At the LAK ΔSCF on r²SCAN geometries level, a Ga atom (neighbours O at 1.89, 1.90, 1.92, 1.95 and 1.95 Å; nearest metal Zn at 2.72 Å) in amorphous InGaZnO4 of low density (5.53 g/cm³) (defect-free, quenched sample 7) (remark: not checked against measurements; a learned potential made the glass) shows a XPS chemical shift ΔE_b of the Ga 2p level relative to its mean in the defect-free film of -0.11 eV.
At the r²SCAN-D4/SMD//B3LYP-D4 with no outer waters and a literature proton hydration energy level, the aqueous-phase redox equilibrium [Co(OH)2(H2O)4]⁺ + e⁻ ⇌ [Co(OH)2(H2O)4]⁰ (remark: the same calculation in ωB97M-V/SMD missed its lab check; the method's mean absolute error on like measurements is 0.26 V) shows a standard electrode potential relative to the standard hydrogen electrode (SHE) of 0.40 V.